| formula | symmetry | case | method | remark | computed bandgap energy [eV] | observed |
|---|---|---|---|---|---|---|
| Cs3Rb3Bi2 | P3m1 | +1.6% biaxial strain in the (0001) plane, other dimensions held | HSE06 | - | 0.3 | - |
| CuIrCoSn | F-43m | - | PBEsol+DMFT | - | 0.0 | - |
| C24H16F4I2N2 | P-1 | +2.4% [010] uniaxial strain | LDA | - | 3.0 | - |
| C34H42N6NiS4 | P-1 | external pressure of 3 GPa | rev-vdW-DF2 | doubtful: the cell isn't fully relaxed | 0.4 | - |
| HfZrSn2S8 | P2/m | +4.5% shear strain between [100] and [010] | TPSS | - | 0.3 | - |
| CaAg6Ga2 | P4/mmm | - | WC | - | 0.0 | - |
| cubic TiAl3 | - | -2% [110] uniaxial strain | HSE06 | - | 0.0 | unstrained TiAl3 (phase not stated): band gap 0 eV (metallic, no gap) |
| Al5NPAs3 | R3m | at 3 GPa | optPBE-vdW | - | 0.0 | - |
| CClN | Pmmn | at 1.5 GPa | rVV10 | - | 5.1 | - |
| LiAgIn2Se4 | C2 | - | optB88-vdW | - | 0.8 | - |
| CsPbBr3 | P4/mbm | - | HSE06 | - | 2.5 | - |
| CSe2 | P42/mnm | pressure: 2 GPa, input structure: P42/mnm | PBEsol | - | 1.7 | - |
| In3Sb2As | I4/mmm | -0.8% [110] uniaxial strain | MS-PBEl | - | 0.0 | - |
| AgPtB | P-3m1 | -2% [11-20] uniaxial strain | r²SCAN | - | 0.0 | - |
| Ba2Hf2ZrO8 | C2/m | - | PBE0 | - | 6.4 | - |
| LaPdGa2Si | I4mm | - | HSE06 | - | 0.0 | - |
| NpNi2 | Fd-3m | - | rVV10 | - | 0.0 | - |
| HgCl2 | Pnma | +3% (100) biaxial strain | evGW0@r²SCAN | - | 6.0 | unstrained HgCl2 (Pnma): band gap 4.4 eV |
| Na2H4GaO4Cl | P4/nmm | - | EV93 | - | 4.9 | - |
| HfTe2I2 | P-1 | - | revM06 | - | 3.0 | - |
| MgAl2Te4 | I422 | external pressure of 4 GPa | HSE06 | - | 0.3 | - |
| C18Br6 | Fdd2 | at 3 GPa | HSE06+D3(BJ) | - | 1.9 | - |
| Al3Ga4N4P3 | Imm2 | - | r²SCAN+rVV10 | - | 0.3 | - |
| Cs2AgBr7 | I4/mmm | lattice parameters set to Rb2AgBr7 values | WC | - | 0.7 | - |